V$_5$S$_2$Se$_2$ (I4/m), random mixed crystal
functional: DFT (r2SCAN)
remark: The cell didn't keep the structure that is given, since the atoms of one kind of site moved 0.16 Å together, so its values are those of a distorted form
average length of the vanadium–sulfur bonds in this structure: 2.51 Å
average length of the vanadium–selenium bonds in this structure: 2.61 Å

Au$_{0.492}$Al$_{0.508}$ (Fm$\bar{3}$m), random mixed crystal
functional: DFT (r2SCAN)
remark: The cell didn't keep the structure that is given, since its atoms moved up to 2.1 Å from their sites and it was strained by 7%, so its values are those of a distorted form
avg. bond distance d(Au–Au): 3.29 Å
average length of the gold–aluminum bonds in this structure: 2.91 Å
avg. bond distance d(Al–Al): 3.26 Å